Simulation summary

Task: estimate the PBEsol result for a single Al adatom at a B-type step on Al(111) with Ge in every other edge site (remark: the adatom is metastable, as it's lower once it enters or rearranges the surface; the added element's arrangement is assumed).
Answer: energy at the step's foot relative to the terrace -0.591 eV